Calculated properties

formula & symmetry & system & method & remark & result \\
\hline
monoclinic AuZn$_5$ intermetallic & P2$_1$/m & (010) face, 4.0 Å film & AM05 & - & electron work function 3.23 eV \\
orthorhombic francium zinc selenide Fr$_2$ZnSe$_2$ & Ibam & mercury dopant on a zinc site (HgZn), 1 in 6 & hybrid DFT (HSE06) & - & calculated largest energy gap near the Fermi level 2.446 eV; calculated HOMO-LUMO gap 2.446 eV \\
cubic CaMgYZn intermetallic & F$\bar{4}$3m & (110) face, 5.2 Å film & AM05 & doubtful: it includes the strain energy of another functional's geometry & surface energy 0.86 J/m2 \\
TiTaIr2 & P4/mmm & Mo substituting for Ta, 1 in 8 & DFT (PBEsol) & - & energy of substitution 0.70 eV \\
BaWO4 & C2/c & Si substituting for O, 1 in 16 & DFT (PBEsol) & - & energy of substitution 7.08 eV \\
monoclinic MgCu$_2$SiSe$_3$Te(010) surface & Cm & 4.1 Å film & DFT (PBEsol) & - & calculated direct band gap 1.693 eV \\
Ru3Rh3Co & R3m & (11-20) surface, 6.6 Å film & DFT (r2SCAN) & - & surface energy 2.65 J/m2 \\
monoclinic strontium indium iodide SrIn$_2$I$_4$(100) surface & C2/m & 18.2 Å film & WC & - & calculated direct band gap 2.557 eV \\
La$_6$Ag$_5$Al intermetallic & - & (010)-oriented slab, about 8 Å thick ({110} on the underlying cubic axes), with Mg for the outermost Ag & DFT (PBEsol) & - & avg. NN distance r$_{NN}$ 3.206 Å; out-of-plane distance between the outermost atoms 5.901 Å; nearest-neighbor distance between a substituted site and the rest of the film 3.251 Å \\
trigonal CaZn$_2$Bi$_2$ intermetallic & P$\bar{3}$m1 & (10$\bar{1}$1) face, 7.0 Å film & hybrid DFT (HSE06) & - & calculated band gap E$_g$ 0.66 eV \\
cubic rubidium calcium zinc fluoride Rb$_2$CaZnF$_6$ & Fm$\bar{3}$m & oxygen dopant on a fluorine site (OF), 1 in 24 & r2SCAN+D3(BJ) & doubtful: it includes the strain energy of another functional's geometry & energy of substitution 4.46 eV \\
terbium scandium germanide TbScGe & - & (001)-oriented slab, about 8 Å thick, with Lu for the outermost Tb & DFT (PBEsol) & - & electron work function 2.79 eV \\